{"formula": "ordered Hf0.5Zr0.5O2", "sg": "Pc, No. 7", "case": "V_O–Y_Zr pair, at an O site coordinated by 1 Hf and 2 Zr (mean distance 2.11 Å), magnetic moment 0 μB in charge state +1 and 1 μB in charge state 0", "xc": "HISS", "remark": "such values missed their lab check", "relaxation energy (charge +1, from the geometry of charge 0) [eV]": 1.25, "Huang Rhys factor (charge +1, from the geometry of charge 0)": 37, "effective phonon energy (charge +1, along the +1/0 configuration coordinate) [meV]": 29, "relaxation energy (charge 0, from the geometry of charge +1) [eV]": 1.28, "Huang Rhys factor (charge 0, from the geometry of charge +1)": 36, "effective phonon energy (charge 0, along the +1/0 configuration coordinate) [meV]": 30}